r2SCAN+rVV10 run on cubic BaFeO3 (Pm-3m) finished: density of states within about 0.4 eV of the Fermi energy = 0.160 states/eV per atom, spin polarization P close to the Fermi level = 36.79 %, maximum spin magnetic moment on a single atom = 3.406 μ_B
r2SCAN+SOC run on Al3Nb4 (Cmmm, #65), zinc substituting for aluminum, 1 of 12 replaced finished: substitution energy E_sub = 0.23 eV
DFT-r2SCAN run on Au3PtLa4Ge8 (Cm, #8) finished: LaPtGe2–LaAuGe2 mixing energy (Cmcm endmembers as reference) = -3.181 meV atom⁻¹
DFT-PBEsol run on VCs2F4 (I4/mmm, #139) (remark: not the ground state) finished: average volume per atom = 18.6 Å³/atom
DFT-PBEsol run on PtPd3Y6La4 (P1, #1) finished: density of states within about 0.4 eV of the Fermi energy = 1.153 states/eV per atom, La2Y3Pt2–La2Y3Pd2 mixing energy (C2/m endmembers as reference) = -0.365 meV atom⁻¹
rev-vdW-DF2 run on SbTe (P-3m1, #164), cobalt substituting for antimony (site 1 of 3), 1 of 18 replaced (remark: doubtful) finished: cell spin magnetic moment = 0.223 μ_B, maximum spin magnetic moment on a single atom = 0.156 μ_B
DFT-PBEsol run on MnMoV2, (110) thin film, about 8 Å thick, with hafnium in place of the outermost manganese finished: average distance from each atom to its closest neighbor = 2.498 Å, thickness between the outermost atoms = 7.071 Å, nearest-neighbour distance from a substitution site to the rest of the slab = 2.639 Å
PET-MAD-S 1.6 (machine-learned potential) run on Cu7Ge (Fm-3m), neutral Ge vacancy, 32-atom cell, Ge-rich finished: formation enthalpy = 0.90 eV
DFT-HSE06 run on Pb2SeTe (Pmmn), neutral Pb interstitial, 32-atom cell finished: theoretical HOMO-LUMO gap = 0.000 eV
DFT-PBEsol run on CeOBiS2 (P4/nmm), (100) surface, 6.0 Å film finished: net magnetic moment μ = 0.08 μB/atom
DFT-HSE06 run on CuBiS2 (R-3m), (11-20) surface, 6.3 Å film finished: average distance from each atom to its closest neighbor = 2.291 Å, film thickness t from the outermost nuclear positions = 3.916 Å, minimum distance between any two atoms = 2.145 Å
r2SCAN+D3(BJ) run on TiCaF6(001) surface (Fm-3m, #225), 16.5 Å thick finished: electron affinity = 4.66 eV